Calculations on rhombohedral Al6Cu2NbTi3 (#160) with HSE06 hybrid DFT yield a calculated band gap of 0.0 eV. With DFT-LDA, we obtain for monoclinic Ag3Ti2 (#12) a calculated band gap of 0.0 eV. With HSE06 hybrid DFT, we obtain for PtIrSi (F-43m) a calculated band gap of 0.0 eV. With PBEsol+DMFT, we obtain for hexagonal PdTiGe (#189) a calculated band gap of 0.0 eV.